- 4H-SiC [P63mc], F–Cl complex (F_i–Cl_C), 4H polytype, charge -1, spin 1/2, on the hexagonal site of C, about C1 symmetry, nucleus: F with 1 Si at 1.77 Å, part of the defect, 2.84 Å from the atom with the most spin: DD-PBE0 on HSE06 geometries isotropic ¹⁹F hyperfine coupling constant -2.39 MHz, axial component b of the fluorine-19 hyperfine interaction (A∥ = a_iso + 2b) 1.23 MHz, spin-up minus spin-down electron count in the atom's Voronoi cell 0.004 electrons
- m-HfO2, N–Ta complex (N_i–Ta_Hf), charge 0, on the O site with 3 Hf at 2.04 to 2.14 Å, atom: N with 1 O at 1.49 Å, 1 Ta at 2.04 Å and 2 Hf at 2.16 to 2.22 Å, part of the defect: HSE06 ΔSCF on r2SCAN geometries (remark: such values missed their lab check) N 1s core-level binding energy shift relative to substitutional N on the O site in charge state -1 2.76 eV
- single Ta_Ti substitution 4.2 Å below the (100) surface of TiN: r2SCAN+rVV10 on rescaled rev-vdW-DF2 geometries (remark: the same calculation in rev-vdW-DF2 missed its lab check on pure metals; run without spin, though it may be magnetic) E_sub (Ta replacing Ti, solid Ta and Ti as references) 1.76 eV
- pristine RuO2(110), ordered monolayer of the carboxylic acid C9H18O2 (R-COOH → RCOO* + H*, R = octyl, H* on a surface anion), 3.4 molecules/nm², 2 per cell: r2SCAN+rVV10 on rev-vdW-DF2 geometries (remark: not checked against measurements; r2SCAN+rVV10's magnetism here may be an artefact; without spin, though the layer may be magnetic) average reaction energy per adsorbate (uncoated surface and gas as reference, negative = favourable) -3.11 eV